First-principles data

| formula | system | method | remark | ¹¹⁵In NQCC (C_Q) [MHz] |
|---|---|---|---|---|
| amorphous InGaZnO4 generated with a cooling rate of 3 K/ps | In atom (bonded to 6 O at 2.09 to 2.31 Å), undefected host, quenched structure no. 2 | LAK on r2SCAN geometries | such values missed their lab check, which had only other elements; a learned potential made the glass | -182 |